DFT results

crystal	space group	case	method	remark	result
Ga7AlN8	P3m1	-	PBE	-	mass per unit volume 5.601 g/cc; mean distance to the closest neighbouring atom 1.946 Å; a-axis length 6.414 Å; length of lattice vector c 5.219 Å; average bond length from Ga to its 4 closest atoms 1.969 Å; average bond length from Al to its 4 closest atoms 1.912 Å
Ti3Sr2BaO9	P4/mmm	neutral O self-interstitial, 30-atom cell, from the pure elements	r²SCAN	doubtful: the cell's symmetry or starting geometry may have kept it from a lower structure	E_f 4.53 eV
Ta2ScLuO8	C2	neutral vacancy on the O sublattice (site 2 of 4), 24-atom cell	PBE	-	mean radial displacement of the defect's first coordination shell (positive outward) -0.016 Å; maximum atomic displacement in the host lattice 0.101 Å
Al2LiNaO4	C2/m	neutral vacancy on the O sublattice (6-fold site), 32-atom cell, from the pure elements	SevenNet-l3i5 (machine-learned potential)	-	E_f 7.35 eV